Crystal & System & Theory & Remark & Result \\
\hline
gas-phase reaction Al(CH3CH(CH3)O)(C2H5)2 → Al(C2H5)2(CH3) + CH3CHO & - & ωB97M(2)//PBE0-D3(BJ) & the same calculation in ωB97M-V missed its lab check on main-group barriers; the saddle lies below the separated products & activation enthalpy ΔH‡ at 298 K, one step 162.5 kJ/mol \\
t-PbTiO$_3$(001) (space group P4mm) between Ir-terminated IrAl(001) electrodes in short circuit & thickness 17 cation planes, terminated by PbO, IrAl in the CsCl structure strained to match the ferroelectric, abrupt junctions, single-domain state, plane 1 at the interface that P points away from & r2SCAN+rVV10 & not checked against measurements; the electrode is strained by up to 8.3% & out-of-plane polar offset Δz(cation–anion) at cation plane 13 0.48 Å; out-of-plane polar offset Δz(cation–anion) at cation plane 14 0.34 Å; out-of-plane polar offset Δz(cation–anion) at cation plane 15 0.48 Å; out-of-plane polar offset Δz(cation–anion) at cation plane 16 0.35 Å; out-of-plane polar offset Δz(cation–anion) at cation plane 17 0.51 Å \\
B_Ni in NiAl(110) (Al/Ni-terminated, site depth 0.2 Å) & - & r2SCAN+rVV10 on rescaled rev-vdW-DF2 geometries & the same calculation in rev-vdW-DF2 missed its lab check on pure metals & incorporation energy of B in place of Ni (B supplied by gaseous BH$_3$ minus 3/2 H$_2$, removed atom added to the ferromagnetic Ni crystal) 1.18 eV; seg. energy (ref. like site at depth 4.2 Å, negative favors this site) -0.63 eV \\
decomposition of surface-bound CH$_3$CH$_2$OH to surface-bound CH$_2$CH$_2$OH and hydrogen adatom on Mo(110) & - & rev-vdW-DF2 & this method missed its lab check & activation energy from the adsorbed reactant 0.63 eV; apparent activation energy relative to the gas-phase reactant -0.29 eV \\
reaction Ni(iPr-amd)* + H* → Ni* + HiPr-amd* on Si-terminated NiSi2(111) & HiPr-amd: N,N'-diisopropylacetamidine, iPr-amd: N,N'-diisopropylacetamidinate & harmonic transition-state theory on rev-vdW-DF2 & this method missed its lab check on barriers; a much lower path may exist & log₁₀(k$_1$/s⁻¹), forward step, per site with θ = 1 for each adsorbed reactant, T = 200 °C -3.6; log₁₀(k$_1$/s⁻¹), forward step, per site with θ = 1 for each adsorbed reactant, T = 300 °C -0.7; log₁₀(k$_1$/s⁻¹), forward step, per site with θ = 1 for each adsorbed reactant, T = 400 °C 1.4; log₁₀(k_−1/s⁻¹), reverse step, per site with θ = 1 for each reacting adsorbate, T = 300 °C 6.0 \\
SiN(CH$_3$)$_2$* → N(CH$_3$)$_2$* + Si* step on the Si-terminated Mo$_3$Si(110) slab & - & RPBE//rev-vdW-DF2 & not checked against measurements & ΔE$_r$ (each adsorbed species calculated separately) -0.01 eV \\
dissociation of aqueous C$_4$H$_8$NO$_4$⁺ into H⁺ and C$_4$H$_7$NO$_4$ & ligand, in any protonation state: iminodiacetate & r2SCAN-D4/SMD//B3LYP-D4 with no outer waters and a literature proton hydration energy & the same calculation in ωB97M-V/SMD missed its lab check; the method's mean absolute error on like measurements is 3.4 log units & −log₁₀ K$_a$ (T = 25 °C) 0.9 \\
m-ZrO$_2$ & Al–H complex (Al$_{\mathrm{Zr}}$–H$_{\mathrm{i}}$), net charge 0 e & r2SCAN & such values missed their lab check, which had only other elements & ΔE$_B$(Zr 3d) w.r.t. perfect bulk (initial-state approx., 1 atom, 3.1 Å from defect center) -0.07 eV; ΔE$_B$(Zr 3d) w.r.t. perfect bulk (initial-state approx., 1 atom, 3.3 Å from defect center) 0.23 eV; initial-state Zr 3d BE shift vs. pristine bulk (one atom at 3.8 Å from the defect center, lower-valued of 2 distinct environments there) -0.17 eV; initial-state chemical shift of the zirconium 3d binding energy, referenced to the perfect lattice, for the atom with the higher value of 2 distinct kinds lying 3.8 Å from the centre of the defect -0.01 eV \\
amorphous hydrogenated silicon nitride (SiN:H) with 20 atomic percent hydrogen (simulation cell Si$_{44}$N$_{62}$H$_{26}$) & reaction Si-H + HBr → Si-Br + H2 of one molecule with one Si-H bond, for a single 1.48 Å bond chosen for its low-energy transition state, bond lengths at the attacked atom Si–H 1.48 Å and Si–N 1.72, 1.73 and 1.75 Å, departing H bound to 1 Si & PBE0-D3(BJ) on r2SCAN+rVV10 geometries & the same calculation in r2SCAN+rVV10 missed its lab check on reaction energies; the glass is a bond-switching model & overall reaction energy from the separated molecule and glass to the reacted glass and gaseous by-product (negative if exothermic) -0.92 eV \\
OH-covered SiO$_2$ (101) surface (α-cristobalite model) with 4.9 (Si-O)3Si-OH groups per nm² & etch step (*O)3SiF + HCl(g) → (*O)2SiClF + *OH (HCl breaking the Si-O back bond), in-plane supercell area: 1.63 nm2 & HSE06-D3(BJ)//r2SCAN+rVV10 & r2SCAN+rVV10 missed its lab check on barriers & E$_a$ from the adsorbed state 1.58 eV; ΔE$_{TS}$ (relative to the separated reactants) 1.09 eV; reverse activation barrier, E$_a$,rev 0.28 eV \\
clean (001) surface of silicon with 2×1 periodicity & reaction SiH4(g) → SiH3* + H* (dissociative adsorption) at neighbouring atoms of two dimers in one row (bare Si and bare Si), 2.36 nm² simulation cell & r2SCAN+rVV10 & not checked against measurements & adsorption energy of the reactant before it reacts (negative values mean binding) -0.43 eV \\
amorphous InGaZnO4 of low density (4.75 g/cm³) & O atom (of a hydroxyl; neighbours Ga at 1.85 Å (which has 4 O), In at 2.40 Å (5 O), In at 2.46 Å (5 O); H at 1.009 Å; 1.01 Å from the defect) at interstitial H (charge -1; as a hydroxyl; nearest metals Ga at 2.4 Å, Zn at 2.5 Å, In at 2.5 Å, Zn at 3.0 Å and In at 3.0 Å) & LAK on r2SCAN geometries & such values missed their lab check; a learned potential made the glass; it may ionize in a larger cell; metals trap two of the electrons, and in HSE06 such forms are almost never as stable as charge +1 & C_Q(¹⁷O) 5.29 MHz; electric field gradient asymmetry parameter 0.76 \\